Simulation summary

C11H11BrN2O2 (space group P21, no. 4) by HSE -> computed smallest valence-to-conduction band separation at the same k-point 5.04 eV, computed band gap with SOC 5.00 eV
ordered Ba3AsSe0.5S0.5 (space group P21/c, no. 14) by r2SCAN+rVV10 -> mean atomic volume 38.9 A^3/atom
CaMn4In8 (space group I4/mmm, no. 139) by r²SCAN -> occupation n_3d per Mn atom 5.6, DOS-weighted average of E − E_F over occupied Mn 3d states -3.18 eV, occupation n_5s per In atom 1.2, DOS-weighted average of E − E_F over occupied In 5s states -5.81 eV, occupation n_5p per In atom 2.3, DOS-weighted average of E − E_F over occupied In 5p states -3.34 eV
Sc3RuAl3Si2 (space group P-62m, no. 189) by r²SCAN -> Bader volume averaged over Sc sites 11.3 Å3, Bader volume averaged over Ru sites 34.2 Å3, Bader volume averaged over Al sites 9.1 Å3, Bader volume averaged over Si sites 29.0 Å3
La2NiGe3 (space group Fmmm) by r²SCAN -> C11 182 GPa, C12 45.9 GPa, C13 58.2 GPa, C22 139 GPa, C23 42.0 GPa, C33 184 GPa
Mg2Nb2Ir3 (space group R-3m, no. 166) by r²SCAN -> worst-axis resistivity scaling figure of merit ρ_0 × λ 24.3 ×10⁻¹⁶ Ω m²
BiSc4N2S (space group P-6m2, no. 187) by r²SCAN -> D(E_F) 0.53 per eV per atom
C6H8GdNO9S (space group P-1, no. 2) by HSE -> computed smallest valence-to-conduction band separation at the same k-point 4.02 eV
AcGaAlH (space group P3m1, no. 156) by r²SCAN -> DOS effective mass m_d* of the conduction band 0.67 m_0, effective density of states at the conduction band edge at 300 K 1.4e+19 cm⁻³, energy separation between the two lowest conduction bands 1.53 eV, m_h* 0.16 m_0, density of states effective mass of holes 0.28 m_0, effective DOS N_v (T = 300 K) 3.7e+18 cm⁻³
La5Ge2Bi2 (space group Cmce, no. 64) by r2SCAN+rVV10 -> saturation magnetisation μ_0M_s 0.029 T, spin polarization of the density of states at the Fermi level 34 %
C6H6Cl2KNO3S (space group P21/c) by r2SCAN+rVV10 -> average Bader charge of K 0.89 e, average Bader charge of C -0.02 e, average Bader charge of O -1.35 e, average Bader charge of N -1.17 e, average Bader charge of H 0.26 e, average Bader charge of S 3.16 e
MnNbO4 (space group I-4m2, no. 119) by r2SCAN+U -> Nb–O nearest-neighbor distance 1.94 angstrom, Mn–O nearest-neighbor distance 1.97 angstrom